First-principles data

tetragonal Ir₃Rh₂ (110) surface (I4/mmm, #139), thickness t = 7.6 Å by DFT (r2SCAN) → density of electronic states g(E) within roughly 0.2 eV on either side of the Fermi level 1.577 states/eV per atom
tetragonal Ag₃Te₂ (P-42₁m, #113) by hybrid DFT (HSE06) → density of electronic states g(E) within roughly 0.2 eV on either side of the Fermi level 0.631 states/eV per atom
tetragonal Pd₂NiAu (P4/mmm, #123) by GAM → density of electronic states g(E) within roughly 0.2 eV on either side of the Fermi level 1.173 states/eV per atom, mean carrier speed at the Fermi energy 2.509 10⁵ m/s, DOS spin polarization near EF -77.90 %, maximum site-projected spin moment 0.941 μ_B
AgZnGa, (11-20) slab, roughly 9 Å in thickness, outermost Ag sites occupied by Li by DFT-PBEsol → density of electronic states g(E) within roughly 0.2 eV on either side of the Fermi level 0.326 states/eV per atom
cubic HfTiMoNi (F-43m, #216) by DFT-PBEsol → density of electronic states g(E) within roughly 0.2 eV on either side of the Fermi level 0.512 states/eV per atom, mean carrier speed at the Fermi energy 3.375 10⁵ m/s, polycrystalline shear modulus in the Voigt-Reuss-Hill approximation 77.47 GPa, Young's modulus (Voigt–Reuss–Hill average) 202.6 GPa, elastic modulus C11 287.6 GPa, elastic modulus C12 119.5 GPa
orthorhombic ZrCoSi (001) surface (Pnma, #62), thickness t = 14.1 Å by SG4 → density of electronic states g(E) within roughly 0.2 eV on either side of the Fermi level 0.843 states/eV per atom
rhombohedral Co₃Ga₄ (0001) surface (R-3m, #166), thickness t = 19.2 Å by DFT-PBEsol → density of electronic states g(E) within roughly 0.2 eV on either side of the Fermi level 0.691 states/eV per atom
monoclinic PdTeSe (010) surface (P2₁/m, #11), thickness t = 5.9 Å by r2SCAN+SOC → density of electronic states g(E) within roughly 0.2 eV on either side of the Fermi level 0.462 states/eV per atom
Au2Sn3 (R-3c), (10-11) surface, 11.7 Å film by DFT-PBEsol → density of electronic states g(E) within roughly 0.2 eV on either side of the Fermi level 0.465 states/eV per atom
orthorhombic ordered Ge₂.₅Si₁.₅C (010) surface (Imm2, #44), thickness t = 7.3 Å by hybrid DFT (HSE06) → density of electronic states g(E) within roughly 0.2 eV on either side of the Fermi level 0.150 states/eV per atom
tetragonal Fe₃PtNi₃ (100) surface (I4mm, #107), thickness t = 3.8 Å by hybrid DFT (HSE06) → density of electronic states g(E) within roughly 0.2 eV on either side of the Fermi level 0.279 states/eV per atom, DOS spin polarization near EF -14.97 %, maximum site-projected spin moment 3.547 μ_B
tetragonal Ti₄CoAg (110) surface (P4/mmm, #123), thickness t = 8.3 Å by r2SCAN+rVV10 → density of electronic states g(E) within roughly 0.2 eV on either side of the Fermi level 0.865 states/eV per atom, DOS spin polarization near EF -4.73 %, maximum site-projected spin moment 1.270 μ_B
tetragonal RhPdZnGa (110) surface (P4mm, #99), thickness t = 8.6 Å by TASK → density of electronic states g(E) within roughly 0.2 eV on either side of the Fermi level 0.300 states/eV per atom
cubic MgYPdAu (F-43m, #216) by hybrid DFT (HSE06) → density of electronic states g(E) within roughly 0.2 eV on either side of the Fermi level 0.508 states/eV per atom, mean carrier speed at the Fermi energy 7.791 10⁵ m/s
cubic Nb₂VMo (110) surface (F-43m, #216), thickness t = 8.9 Å by DFT-PBEsol → density of electronic states g(E) within roughly 0.2 eV on either side of the Fermi level 1.090 states/eV per atom
monoclinic V₂CuGa (010) surface (P2₁/m, #11), thickness t = 9.4 Å by DFT (LDA) → density of electronic states g(E) within roughly 0.2 eV on either side of the Fermi level 0.790 states/eV per atom